Calculated properties

HSE06 run on RbInTe in Cmcm finished: calculated E_g = 0.2 eV
HSE06 run on CsLaSiSe4 in P21, #4 finished: calculated E_g = 3.1 eV
r²SCAN run on Yb4Ge3O9F6 in Cmcm, #63 finished: calculated E_g = 0.8 eV
HSE06 run on Y3S2 in R-3c, #167 finished: calculated E_g = 0.0 eV
HSE06 run on C11H14Cl2O in P21 finished: calculated E_g = 4.6 eV
HSE06 run on Na2ScSbS4 in Imma, #74 finished: calculated E_g = 1.9 eV
GW (G₀W₀@r2SCAN) run on monoclinic Ga2S3 in Cc, #9 finished: calculated E_g = 3.5 eV; vs expt.: band gap 3.2 eV
r²SCAN run on Li2Mo4O13 in P-1, #2 finished: calculated E_g = 2.6 eV
HSE06 run on MgNiGe in Pnma, #62 finished: calculated E_g = 0.0 eV
r²SCAN run on Co2Pd4As3 in Amm2 finished: calculated E_g = 0.0 eV
HSE06 run on C14H7ClN4O5 in P-1 finished: calculated E_g = 3.2 eV
HSE06 run on Al2S3 in Fddd finished: calculated E_g = 2.5 eV; vs expt.: Al2S3 (α, P61): band gap 4.1 eV (300 K)
r²SCAN run on Y7Pd2Pt2 in Imm2, #44 finished: calculated E_g = 0.0 eV
HSE06 run on Am4O3Br4 in Pmm2, #25 finished: calculated E_g = 0.0 eV
HSE06 run on LiBaPuTe3 in Cmcm, #63 finished: calculated E_g = 1.6 eV
HSE06 run on LiBiHfS4 in Imma, #74 finished: calculated E_g = 1.8 eV